rhombohedral CaCrF6 in #148 / LDA+U / net moment: 0.25 μB per atom
cubic Mn6FeInO2 in #225 / PET-OMat-S (machine-learned potential) / shear modulus (Hill average): 26.02 GPa / Young's modulus (Hill average): 69.52 GPa / elastic constant C11: 87.54 GPa / elastic constant C12: 62.04 GPa / elastic constant C44: 41.80 GPa / Poisson's ratio (Hill average): 0.336
orthorhombic Ba2ZnAl in #44, -1.5% equibiaxial strain in (100) / N12 (remark: doubtful: the k-mesh, or the interpolation on it, may be too coarse) / density of states within about 0.2 eV of the Fermi level: 0.730 states/eV per atom / mean Fermi velocity: 3.687 10⁵ m/s / energy relative to the unstrained cell: 3.141 meV/atom
AlGaB4 in C2/m / PBEsol / volume: 8.9 Å³ per atom
monoclinic PdPtCu2O4 in #10, -3% strain along the [001] axis, no transverse cell relaxation / r²SCAN / reflectance at 589 nm: 68.21 % / refractive index at 589 nm: 1.215 / extinction coefficient at 589 nm: 3.222 / refractive index at 193 nm: 1.076 / extinction coefficient at 193 nm: 1.127
La2FeScSe6 in Fm-3m, at 3 GPa / PBEsol / volume: 22.0 Å³ per atom
Lu2S3 in R-3m / r2SCAN+D3(BJ) / lattice constant a: 3.880 Å / lattice constant c: 28.78 Å / density: 5.924 g/cm³ / mean distance to the nearest neighbour: 2.616 Å [observed: Lu2S3 (corundum, R-3c): density = 6.26 g/cm³]
triclinic Cd8Mg2SeSTe8 in #1, under 3 GPa / PET-OMat-S (machine-learned potential) / volume: 31.7 Å³ per atom
tetragonal FeGaO4 in #109, +1.6% equibiaxial strain in (001) / r²SCAN / largest spin moment on one atom: 2.308 μB / mean in-plane stress, positive in tension: 5.481 GPa / density of states within about 0.4 eV of the Fermi level: 0.161 states/eV per atom
monoclinic Pb4HfZr3S12 in #6 / HSE06 / calculated smallest direct gap: 2.092 eV
trigonal RuNb3C2N2 in #156, at the lattice parameters of TaNb3C2N2 / LDA / calculated band gap: 0.00 eV
orthorhombic Pb5Sn2S7 in #71 / PBEsol / volume: 25.1 Å³ per atom
Rb6Fe2O5 in Cm / MACE-MPA-0 (machine-learned potential) / volume: 24.1 Å³ per atom
tetragonal InAl2BSb4 in #115, at the lattice parameters of InGa2BSb4 / HSE06 / calculated smallest direct gap: 0.450 eV
orthorhombic palladium monosilicide / SCAN+rVV10 / energy of formation: -0.59 eV per atom [observed: formation enthalpy = -57.8 kJ/mol, or -0.3 eV/atom]
tetragonal CuTlSeS in #81 / PBEsol / volume: 23.4 Å³ per atom
monoclinic KLiCdSe2 in #12 / r2SCAN+rVV10 / volume: 27.5 Å³ per atom
trigonal Ta3Co7FeAl in #156 / HSE06 / net moment: 1.37 μB per atom
orthorhombic SrCa2Cr3Ni3P6 in #22, under 9 GPa / r²SCAN / lattice constant a: 5.357 Å / lattice constant b: 10.14 Å / lattice constant c: 16.08 Å / density: 5.215 g/cm³ / mean distance to the nearest neighbour: 2.373 Å / shortest distance from Sr to its first shell of neighbours: 3.024 Å
monoclinic Ag3InP2O8 in #12, +3% equibiaxial strain in (001) / AK13 / mean electron mass: 0.47 electron masses
MnP-type ZrTe in Pnma, at 2 GPa / HSE06 / calculated band gap: 0.00 eV
monoclinic CuAg2NbS3Te in #9 / PET-MAD-S 1.6 (machine-learned potential) / bulk modulus: 25 GPa
monoclinic Mg3SnSi2O8 in #12, +1% equibiaxial strain in (100) / SevenNet-0 (machine-learned potential) / volume: 12.7 Å³ per atom
cubic lanthanum monogermanide in #216 / r²SCAN / density: 4.452 g/cm³ / mean distance to the nearest neighbour: 2.948 Å / lattice constant a: 6.808 Å / shortest distance from La to another atom: 2.948 Å